Computed values

Formula & Symmetry & System & expt. & Method & Remark & Result \\
\hline
Hf₂Al₂Ca₂O₉ & Pbcn, no. 60 & - & - & r²SCAN & - & volume 12 Å³/atom \\
2H-SnS2 & P-3m1 & - & band gap 2.3 eV (hexagonal) & DD-RSH-CAM with spin-orbit coupling & - & computed band gap 2.7 eV \\
Al₂NiLi & P4/mmm, no. 123 & - & - & r²SCAN & - & shear modulus 67 GPa; Young's modulus 159 GPa \\
Sc3Hg2C2 & R-3m & no spin & - & r²SCAN & - & volume 18 Å³/atom \\
Ni₁₅La₄Br & R3̄m, no. 166 & - & - & r²SCAN & - & bulk modulus 86 GPa \\
AlCa₆P₅ & P6₃/mcm, no. 193 & - & - & r²SCAN & - & magnetic moment 0.0 μB/atom \\
spinel CdAl2O4 & Fd-3m & (100) surface & - & r²SCAN & - & surface energy 1.4 J/m2 \\
Ir₇Er₃BaSi₇ & P4/nmm, no. 129 & - & - & r²SCAN & 4f moments left out & magnetic moment 0.0 μB/atom \\
MoCa₃O₆(112̄0) surface & R3̄, no. 148 & - & - & r²SCAN & - & surface energy 0.9 J/m2 \\
GaCa₂SbO₆ & R3, no. 146 & - & - & r²SCAN+rVV10 & - & volume 12 Å³/atom \\
Sr23Si8TeO40 & P2 & - & - & HSE & - & computed band gap 2.9 eV \\
SrRb₂F₄ & Pbam, no. 55 & - & - & r²SCAN+rVV10 & - & formation energy -3.5 eV/atom \\
Ti₃C₂O₂ & R3̄m, no. 166 & - & - & r²SCAN+rVV10 & - & density 4.41 g/cm³; energy above competing phases 148 meV/atom; cohesive energy 7.03 eV/atom; states at Fermi level 0.11 per eV per atom \\
CaNiSi & P4/nmm & (001) surface, slab: large & - & r²SCAN & - & adsorption energy of H by r2SCAN -0.15 eV; adsorption energy of N by r2SCAN -1.32 eV; adsorption energy of H less that of N by r2SCAN 1.17 eV \\
Bi₂Ca₂O₇ & Imma, no. 74 & - & - & r²SCAN & - & formation energy -1.9 eV/atom \\
Y₆C₅(0001) surface & P3̄m1, no. 164 & - & - & r²SCAN+rVV10 & - & surface energy 0.9 J/m2 \\
Al₆Zn₂Cu₃Li₃S₁₄ & C222, no. 21 & P_S center & - & the study of a defect (r²SCAN, against HSE06's band edges, with one trapped carrier's self-interaction removed) & - & defect's formation energy in mid-gap, under the growth that favours it 0.10 eV \\
Mo₄Cu₂Sr₃O₁₆ & P1, no. 1 & - & - & r²SCAN+U & - & formation energy -2.2 eV/atom \\
Zr₂Ca₂Li₃NaF₁₆ & P4̄, no. 81 & - & - & r²SCAN+U, scaled to measurement & - & energy of Mn²⁺'s emission from r2SCAN+U 2.41 eV \\
AlCuCOCl₄ & P1̄, no. 2 & - & - & r²SCAN+rVV10 & - & magnetic moment 0.0 μB/atom \\
MoBi₃₁As₁₆SeS₃₁ & Pm, no. 6 & - & - & r²SCAN+rVV10 & the magnetic order is undecided & largest atomic moment 1.91 μB; magnetisation 0.02 T; lead of parallel spins over the best other order 0.0 meV per magnetic atom \\
Ba3SnTe4 & Cmm2 & - & - & HSE & - & computed band gap 2.3 eV \\
TiFeSr₂O₆(100) surface & I4/m, no. 87 & - & - & r²SCAN & - & surface energy 1.0 J/m2 \\
Zr₃Ca₂O₈ & C2/m, no. 12 & - & - & r²SCAN0 & - & magnetic moment 0.0 μB/atom \\
Zn₃Pd₄Ti(116) surface & I4/mmm, no. 139 & - & - & r²SCAN & - & surface energy 1.6 J/m2 \\
Zn₄TeO₇ & F4̄3m, no. 216 & - & - & HSE & - & computed band gap 1.5 eV \\
CuNa₁₁Si₁₂O₁₂N₁₂ & P1, no. 1 & - & - & derived from HSE06, and from the study of self-trapping (r²SCAN+rVV10, with the carrier's self-interaction removed), with any spin-orbit correction & - & computed band gap, with any spin-orbit shift, less the depth of the self-trapped hole's level 1.80 eV \\
MnHgTe₃O₁₂ & P2, no. 3 & - & - & r²SCAN+U & - & energy above competing phases 46 meV/atom \\
ZrBe₄N₄ & P4/nbm, no. 125 & - & - & HSE & - & computed least direct gap 2.62 eV \\
CrGe₃Te₅ & P3m1, no. 156 & - & - & r²SCAN+rVV10 & - & bulk modulus 36 GPa \\
CaTh₄As₆O₂₄ & C2, no. 5 & - & - & HSE & - & computed band gap 5.8 eV \\
Al₃Gd₂NaSi₂O₁₂ & I4₁/acd, no. 142 & - & - & r²SCAN & - & bulk modulus 174 GPa \\